DFT results

[MACE-MPA-0 (machine-learned potential)] InGaBAlP₄ (Pm), -1.2% uniaxial strain along [001]: average volume per atom = 19.7 Å³/atom
[r2SCAN] B₃AlP₃As (Amm2), at 4.5 GPa: lowest zone-centre optic mode frequency (negative when imaginary) = 68.88 cm⁻¹
[PBEsol] ZrRu₂Ge (P4/mmm): shear modulus (VRH average) = 88.55 GPa, aggregate Young's modulus Y (VRH) = 234.6 GPa, elastic constant C11 = 312.8 GPa, elastic constant C12 = 174.5 GPa, elastic constant C13 = 178.1 GPa, elastic constant C33 = 317.5 GPa
[r2SCAN] TiNbWAl (P4mm), at 5 GPa: lowest zone-centre optic mode frequency (negative when imaginary) = 160.0 cm⁻¹
[r2SCAN] PtRh₄Au₄ (I4/mmm): net spin moment = 0.47 μ_B/atom
[EAM (force field)] CoAl3 (Cmcm): bulk modulus B = 96 GPa
[r2SCAN] Ag2GaBS4 (I-4): static dielectric constant = 9.4
[PBEsol] AgLaO2 (P63/mmc): average volume per atom = 15.5 Å³/atom
[vdW-DF-cx] MoIr (Amm2): DOS near E_F (about ±0.2 eV) = 0.759 states/eV per atom
[PBEsol+SOC] WCrSi₂C₄ (P3m1): DOS near E_F (about ±0.2 eV) = 0.390 states/eV per atom, largest atomic spin magnetic moment = 1.721 μB, largest magnitude of the atomic orbital moment μ_L = 0.018 μB
[r2SCAN] Ti₄C (I4₁/amd), on the lattice of V4C: nearest-neighbor distance averaged over all atoms = 2.059 angstrom, average distance from the Ti site to its first coordination shell = 2.059 angstrom
[PET-OMat-S (machine-learned potential)] Nb₅Al (Cmmm): lowest zone-centre optic mode frequency (negative when imaginary) = 107.5 cm⁻¹
[PET-OMAD-S (machine-learned potential)] SrLaAu₂P₂ (P3̄m1), -2.4% uniaxial strain along [11-20]: lowest zone-centre optic mode frequency (negative when imaginary) = 64.52 cm⁻¹
[GW (G0W0 from r2SCAN)] Rb₃NbSeTe₃ (R3m), -2.4% biaxial strain in the (0001) plane: calculated minimum direct band gap = 2.573 eV
[r2SCAN] Ba3SrGe2S8 (Pm), on the lattice of Ba3SrGe2Se8: lowest zone-centre optic mode frequency (negative when imaginary) = -52.24 cm⁻¹, average ε_∞ = 4.160, directionally averaged long-wavelength refractive index = 2.040
[r2SCAN] V₂GeSi₃ (Amm2): mass density = 5.498 g/cm3, nearest-neighbor distance averaged over all atoms = 2.559 angstrom, a-axis lattice constant = 4.461 angstrom, unit cell dimension b = 4.467 angstrom, c-axis length = 7.843 angstrom, average distance from the V site to its 10 nearest neighbors = 2.588 angstrom